Simulation summary

Compound & Space group & Case & Functional & Remark & Result & lab value \\
\hline
rhombohedral indium(III) fluoride & No. 167 & - & r2SCAN & - & lowest optical phonon at the zone centre (negative if imaginary) 117.4 cm⁻¹; mean electronic relative permittivity 2.225; long-wavelength refractive index (mean over directions) 1.492; birefringence (extraordinary less ordinary index) 0.016 & refractive index 1.453 (at 589 nm, only one index listed) \\
rhombohedral manganese iron silicide (Mn3FeSi4) & No. 146 & - & revPBE & - & density of states within about 0.2 eV of the Fermi level 1.113 states/eV per atom & - \\
trigonal magnesium germanium nitride & No. 156 & uniaxial ε_[0001] = +1.6%, ε⊥ = 0 & HSE06 & doubtful: it includes the strain energy of another functional's geometry & energy relative to the unstrained cell 8.862 meV/atom & - \\
trigonal manganese vanadium arsenide (MnVAs2) & No. 164 & - & PBEsol & - & theoretical band gap 0.00 eV & - \\
YGa2Al3N6 & P3m1 & +3% biaxial strain in the (11-20) plane & PET-OMAD-S (machine-learned potential) & - & volume 12.4 Å³ per atom & - \\
Au2CuAl & I-4m2 & - & PBEsol & - & lowest optical phonon at the zone centre (negative if imaginary) 83.72 cm⁻¹ & - \\
monoclinic tin zinc oxide (SnZnO2) & No. 12 & - & MACE-MPA-0 (machine-learned potential) & - & lowest optical phonon at the zone centre (negative if imaginary) -197.5 cm⁻¹ & - \\
tetragonal indium gallium aluminum antimonide (InGaAl2Sb4) & No. 115 & uniaxial strain ε = -2% along [110] & PBE & doubtful: the gap is so narrow that the bands may be inverted & mean electron effective mass 0.03 electron masses & - \\
rhombohedral thallium bismuth sulfide & No. 166 & - & r2SCAN & - & melting point 1002 K & melting point 740 °C \\
MoTe2 & P21/m & +2% biaxial strain in the (001) plane & PBE+D3(BJ) & - & longest distance from Te to its first shell of neighbours 2.831 Å; strain normal to the (001) plane -1.849 % & - \\
rhombohedral ordered Sc0.5In0.5N & No. 166 & uniaxial strain ε = +1.5% along [1-100] & PBEsol & - & energy relative to the unstrained cell 2.639 meV/atom; uniaxial stress, positive in tension 4.644 GPa & - \\
monoclinic ordered HgS0.25Se0.75 & No. 8 & - & Stillinger-Weber (force field) & without LO-TO splitting & highest zone-center phonon frequency 331 cm⁻¹ & - \\
t-zirconium oxide & - & uniaxial strain ε = +2.4% along [001] & rigid-ion Morse (force field) & doubtful: this method may have relaxed the cell to another structure than the given one & energy relative to the unstrained cell 12.21 meV/atom; uniaxial stress, positive in tension 14.66 GPa & - \\
SiO2 & Cc & at 2 GPa & PBE+D3(BJ) & - & mean electron effective mass 0.53 electron masses & SiO2 (amorphous): electron mass 0.5 m_e (film, tunnelling effective mass, thermally grown thin oxide, Fowler-Nordheim tunnelling) \\
InGaO3 II & - & uniaxial ε_[0001] = +3%, ε⊥ = 0 & PBEsol & - & lowest optical phonon at the zone centre (negative if imaginary) 78.97 cm⁻¹; mean electronic relative permittivity 4.706; long-wavelength refractive index (mean over directions) 2.169 & - \\
AlPO4 & I-4 & -0.75% biaxial strain in the (001) plane & GLLB-SC & doubtful & hole mass (harmonic mean over directions) 5.671 m_e & - \\
trigonal ordered Ge0.25Si0.75C & No. 156 & -0.75% (0001) biaxial strain & PBEsol & without LO-TO splitting & highest zone-center phonon frequency 901 cm⁻¹ & - \\
trigonal TaWS2Se2 & No. 156 & uniaxial strain ε = +1.5% along [11-20] & PBE+D3(BJ) & - & mean transverse strain -0.275 % & - \\
tetragonal PbTiO2S & No. 123 & - & MS2 & - & hole mass (harmonic mean over directions) 0.138 m_e & - \\
cubic tungsten monoxide & No. 221 & - & r2SCAN & - & theoretical band gap 0.00 eV & - \\
monoclinic calcium bromide chloride & No. 10 & - & PBE & - & mean electron effective mass 0.71 electron masses & - \\
cubic cadmium zinc indium oxide (CdZnIn4O8) & No. 216 & - & PBEsol & doubtful & static dielectric constant 11.4 & - \\
monoclinic yttrium indium aluminum nitride (YIn2Al2N5) & No. 8 & uniaxial strain ε = +1% along [010] & PBE & - & volume 14.1 Å³ per atom & - \\
orthorhombic TiTaSiGe & No. 47 & -4.5% (001) biaxial strain & PBEsol & doubtful: the average over energy may be far from the value at the Fermi level itself, and can even change the other way & density of states within about 0.2 eV of the Fermi level 0.526 states/eV per atom & - \\